Q: What does harmonic transition-state theory on r²SCAN+rVV10//rev-vdW-DF2 give for the bond scission of adsorbed SiF2(CH3)2 that gives SiF(CH3)2* and F* on tungsten (110) (remark: the same calculation in rev-vdW-DF2 missed its lab check on barriers; DFT didn't follow the whole path)?
A: The log₁₀ of the forward rate constant kf (s⁻¹) at 200 °C is 9.1, the log₁₀ of the forward rate constant kf (s⁻¹) at 300 °C is 9.6, the log₁₀ of the forward rate constant kf (s⁻¹) at 400 °C is 10.0, the log10 of the reverse reaction rate per site in s⁻¹ at unit coverages and 300 °C is 4.6 and the log10 of the probability of reaction per surface impingement from the gas at 300 °C is -1.6.

Task: estimate the harmonic transition-state theory on r²SCAN+rVV10//rev-vdW-DF2 result for the reaction RhO(acac)* → RhO* + acac* on Rh(211) (acac: acetylacetonate) (remark: the same calculation in rev-vdW-DF2 missed its lab check on barriers; the slab's lower magnetic state isn't used).
Answer: log₁₀ of the forward rate constant kf (s⁻¹) at 200 °C 8.7, log₁₀ of the forward rate constant kf (s⁻¹) at 300 °C 9.2, log₁₀ of the forward rate constant kf (s⁻¹) at 400 °C 9.6 and log10 of the reverse reaction rate per site in s⁻¹ at unit coverages and 300 °C 8.1

Task: estimate the harmonic transition-state theory on rev-vdW-DF2 result for the reaction CH3C(CH)CHC(CH2)CH2* + O* → CH3C(C)CHC(CH2)CH2* + OH* on Ru(10-15) (remark: this method missed its lab check on barriers).
Answer: log10 of the forward rate constant in s⁻¹ at 200 °C, per site at unit coverages 3.1, log10 of the forward rate constant in s⁻¹ at 300 °C, per site at unit coverages 4.8, log10 of the forward rate constant in s⁻¹ at 400 °C, per site at unit coverages 6.0 and log10 of the reverse reaction rate per site in s⁻¹ at unit coverages and 300 °C 1.8

Task: estimate the harmonic transition-state theory on r²SCAN+rVV10//rev-vdW-DF2 result for SiH3N(CH3)2* dissociation into N(CH3)2* + SiH3* on the silicon-terminated (210) surface of TiSi (b < c < a setting) (remark: the same calculation in rev-vdW-DF2 missed its lab check on barriers).
Answer: log₁₀ of the forward rate constant kf (s⁻¹) at 200 °C 7.0, log₁₀ of the forward rate constant kf (s⁻¹) at 300 °C 8.1, log₁₀ of the forward rate constant kf (s⁻¹) at 400 °C 8.8, log10 of the reverse reaction rate per site in s⁻¹ at unit coverages and 300 °C 8.5 and log10 of the probability of reaction per surface impingement from the gas at 300 °C 0.0

Q: What does harmonic transition-state theory on r²SCAN+rVV10//rev-vdW-DF2 give for the bond scission of adsorbed CHCHO that gives C2H2* and O* on molybdenum (111) (remark: the same calculation in rev-vdW-DF2 missed its lab check on barriers)?
A: The log₁₀ of the forward rate constant kf (s⁻¹) at 200 °C is 6.3, the log₁₀ of the forward rate constant kf (s⁻¹) at 300 °C is 7.4, the log₁₀ of the forward rate constant kf (s⁻¹) at 400 °C is 8.2 and the log10 of the reverse reaction rate per site in s⁻¹ at unit coverages and 300 °C is -5.0.

Task: estimate the harmonic transition-state theory on RPBE//rev-vdW-DF2 result for the reaction Al(N(CH3)3)* → Al* + N(CH3)3* on Al/Rh-terminated RhAl(110).
Answer: log₁₀ of the forward rate constant kf (s⁻¹) at 200 °C 2.7, log₁₀ of the forward rate constant kf (s⁻¹) at 300 °C 4.6, log₁₀ of the forward rate constant kf (s⁻¹) at 400 °C 5.9 and log10 of the reverse reaction rate per site in s⁻¹ at unit coverages and 300 °C 11.7

Q: What does harmonic transition-state theory on optB88-vdW//rev-vdW-DF2 give for the reaction Al(CH3CH(CH2)CH3)(N(CH3)2)* → Al(CH3CH(CH2)CH3)* + N(CH3)2* on Al-terminated Al3Ti(110) (remark: the same calculation in rev-vdW-DF2 missed its lab check on barriers)?
A: The log₁₀ of the forward rate constant kf (s⁻¹) at 200 °C is 4.6, the log₁₀ of the forward rate constant kf (s⁻¹) at 300 °C is 6.1, the log₁₀ of the forward rate constant kf (s⁻¹) at 400 °C is 7.2 and the log10 of the reverse reaction rate per site in s⁻¹ at unit coverages and 300 °C is 8.4.

Q: What does harmonic transition-state theory on rev-vdW-DF2 give for the reaction Ti(CH3NCH2)* → Ti* + CH3NCH2* on Si-terminated C54-TiSi2(111) (remark: this method missed its lab check on barriers; the saddle has no imaginary mode on a rigid slab; an earlier saddle may be higher)?
A: The log₁₀ of the forward rate constant kf (s⁻¹) at 200 °C is 2.6, the log₁₀ of the forward rate constant kf (s⁻¹) at 300 °C is 4.2, the log₁₀ of the forward rate constant kf (s⁻¹) at 400 °C is 5.4 and the log10 of the reverse reaction rate per site in s⁻¹ at unit coverages and 300 °C is 6.3.

Task: estimate the harmonic transition-state theory on optB88-vdW//rev-vdW-DF2 result for the reaction CH3C(CH2)(CH3)N* → CH3C(CH2)CH3* + N* on Si-terminated Mo5Si3(110) (remark: the same calculation in rev-vdW-DF2 missed its lab check on barriers).
Answer: log₁₀ of the forward rate constant kf (s⁻¹) at 200 °C 4.3, log₁₀ of the forward rate constant kf (s⁻¹) at 300 °C 6.0, log₁₀ of the forward rate constant kf (s⁻¹) at 400 °C 7.2 and log10 of the reverse reaction rate per site in s⁻¹ at unit coverages and 300 °C 2.8

Q: What does harmonic transition-state theory on optB88-vdW//rev-vdW-DF2 give for dissociation of adsorbed CH3CH(CH3)NCHC into CH3C(CH3)NCHC* and H* on Si-terminated NiSi2(111) (remark: the same calculation in rev-vdW-DF2 missed its lab check on barriers)?
A: The log₁₀ of the forward rate constant kf (s⁻¹) at 200 °C is 0.1, the log₁₀ of the forward rate constant kf (s⁻¹) at 300 °C is 2.3, the log₁₀ of the forward rate constant kf (s⁻¹) at 400 °C is 3.8 and the log10 of the reverse reaction rate per site in s⁻¹ at unit coverages and 300 °C is 8.2.

Task: estimate the harmonic transition-state theory on optB88-vdW//rev-vdW-DF2 result for the reaction Ti(N(CH3)2)2(Cp)* → Ti(N(CH3)2)2* + (Cp)* on N/Ti-terminated TiN(100) (remark: the same calculation in rev-vdW-DF2 missed its lab check on barriers; DFT didn't follow the whole path).
Answer: log₁₀ of the forward rate constant kf (s⁻¹) at 200 °C 3.3, log₁₀ of the forward rate constant kf (s⁻¹) at 300 °C 5.2, log₁₀ of the forward rate constant kf (s⁻¹) at 400 °C 6.6 and log10 of the reverse reaction rate per site in s⁻¹ at unit coverages and 300 °C 9.7

Q: What does harmonic transition-state theory on r²SCAN+rVV10//rev-vdW-DF2 give for the reaction SiOC(CH3)(CHC(CH3)(O))* → acac* + Si* on Si-terminated MnP-type RhSi(011) (axes b < a < c) (acac: acetylacetonate) (remark: the same calculation in rev-vdW-DF2 missed its lab check on barriers)?
A: The log₁₀ of the forward rate constant kf (s⁻¹) at 200 °C is 2.4, the log₁₀ of the forward rate constant kf (s⁻¹) at 300 °C is 4.5, the log₁₀ of the forward rate constant kf (s⁻¹) at 400 °C is 6.0 and the log10 of the reverse reaction rate per site in s⁻¹ at unit coverages and 300 °C is 6.4.